Nb3Fe8Ga (space group R3m) by DFT-r2SCAN -> calculated energy band gap 0.0 eV
Rb3V(PO4)2 (space group P-3m1) by DFT-HSE06 -> calculated energy band gap 3.1 eV
Ga3Sn (space group I4/mmm) by DFT-r2SCAN -> calculated energy band gap 0.0 eV
C6H6S5 (space group P21/c) by r2SCAN+rVV10 -> calculated energy band gap 2.2 eV